compound & symmetry & case & functional & remark & result & measured \\
\hline
TiNi5Si & P4/mmm & Fe substituting for Ni (12-fold site), 1 in 20 & HSE06 & - & substitution energy 1.8 eV & - \\
Ta₂WMo₈ & No. 12 & - & MACE-MPA-0 (machine-learned potential) & - & formation energy -0.1 eV per atom & - \\
Cs₂ZnSi(010) surface & No. 63 & 11.6 Å thick film & PET-MAD-S 1.6 (machine-learned potential) & - & surface energy 0.4 J/m² & - \\
NaCoF3 & Pnma & (100) surface, 11.2 Å film & HSE06 & not the ground state & net magnetic moment 0.6 μB per atom & - \\
ZrSSe & Pnma & (010) surface, 3.8 Å film & HSE06 & - & calculated band gap 2.4 eV & ZrSSe (P-3m1): band gap = 1.46 eV (single crystal, n-type, approximate) \\
Hf₂Sn₃S₉Se & No. 8 & - & LDA & - & mean electron effective mass 0.54 electron masses & - \\
Fe5Ni & C2/m & (010) surface, 7.3 Å film & EAM (force field) & not the ground state & surface energy 1.7 J/m² & - \\
Ru₂Co₃Ni₂ & No. 8 & - & PBEsol & - & density of states within about 0.2 eV of the Fermi level 1.377 states/eV per atom; spin polarisation near the Fermi level -15.39 %; largest spin moment on one atom 1.253 μB & - \\
Sr₄SbTe₃ & No. 221 & tin dopant on an antimony site (Sn_Sb), 1-in-4 replacement & r²SCAN+rVV10 & - & substitution energy 1.3 eV & - \\
ZrSnO4 & C2/c & (001) surface, 3.8 Å film & PBEsol & - & electron affinity 4.1 eV & - \\
Ti₂Cu₃Al(101̄0) surface & No. 194 & 8.5 Å thick film & r²SCAN+D3(BJ) & doubtful: it includes the strain energy of another functional's geometry & surface energy 2.4 J/m² & - \\
Ga₂B₅P₆Sb & No. 160 & neutral antisite gallium on the boron sublattice (Ga_B) (site 1 of 5), pure-element reservoirs, 42-atom supercell & PBEsol & - & formation energy -0.2 eV & - \\
ZrTa₂AlC₂ & No. 194 & neutral hydrogen at an interstitial site (Hᵢ), pure-element reservoirs, 48-atom supercell & PBEsol & - & formation energy 0.1 eV & - \\
Ge3Si & P21/m & neutral Ge vacancy (site 3 of 3), 32-atom cell, Ge-rich & PBEsol & - & formation energy 2.2 eV & - \\
CaTiIr₂Ge(100) surface & No. 119 & 6.0 Å thick film & PBEsol & - & density of states within about 0.2 eV of the Fermi level 0.560 states/eV per atom & - \\
InGaAl₃Sb₅ & No. 44 & - & mBEEF & doubtful: it includes the strain energy of another functional's geometry & formation energy -0.2 eV per atom & - \\
ZrIr₅P & No. 123 & neutral vacant phosphorus site (Va_P), simulation box of 28 atoms & HSE06 & - & density of states within about 0.4 eV of the Fermi level 0.560 states/eV per atom & - \\
SrMg2As2 & P-3m1 & (11-20) surface, 13.2 Å film & PBEsol & - & electron affinity 3.1 eV & - \\
orthorhombic TlO₄Cl(001) surface & - & 7.5 Å thick film & LDA & - & electron affinity 3.0 eV & - \\
Sn₂GeSe₃ & No. 156 & - & PET-OMAD-S (machine-learned potential) & - & formation energy -0.4 eV per atom & - \\
Mg2In5Bi & Pbam & (100) surface, 6.8 Å film & r²SCAN & doubtful: the cells may differ in a second way, such as a distortion that only some of them made, so their differences needn't come from the stated change & work function 4.1 eV & - \\
KAlTi₂O₆ & No. 15 & - & MACE-MPA-0 (machine-learned potential) & - & bulk modulus 68 GPa & - \\
In₆P₅As & No. 25 & neutral vacant indium site (Va_In) (site 2 of 4), pure-element reservoirs, 24-atom supercell & r²SCAN & - & formation energy 4.8 eV & - \\
LaGe5 & Immm & neutral Ge vacancy (10-fold site), 24-atom cell & HSE06 & - & density of states within about 0.4 eV of the Fermi level 0.310 states/eV per atom & - \\
VFe₄Au & No. 216 & - & PBEsol+DMFT & - & largest lasting moment of a d shell in the paramagnet 1.216 μB; largest instantaneous moment of a d shell 2.098 μB & - \\
TaMoSi(101̄0) surface & No. 189 & 11.9 Å thick film & HSE06 & - & density of states within about 0.2 eV of the Fermi level 0.402 states/eV per atom & - \\
SrAl₂Te₄(100) surface & No. 125 & 12.3 Å thick film & HSE06 & - & calculated band gap 2.6 eV & - \\
SrAg3Ga9 & P-1 & - & HSE06 & - & density of states within about 0.4 eV of the Fermi level 0.293 states/eV per atom & - \\
Mg4La2PtCu & Amm2 & (010) surface, 10.8 Å film & r²SCAN & - & mean distance to the nearest neighbour 2.772 Å; distance between the film's outermost nuclei 8.811 Å; shortest distance between two atoms 2.655 Å & - \\
Zr₂BTe & No. 194 & - & HSE12s & - & density of states within about 0.4 eV of the Fermi level 0.369 states/eV per atom & - \\
SrCa₂Ga₂ & No. 127 & neutral vacant strontium site (Va_Sr), simulation box of 30 atoms & r²SCAN & - & mean outward shift of the defect site's first shell of neighbours 0.075 Å; largest shift of a host atom 0.235 Å & - \\
TiPt₈(100) surface & No. 139 & 8.3 Å thick film & r²SCAN & - & density of states within about 0.2 eV of the Fermi level 1.128 states/eV per atom & - \\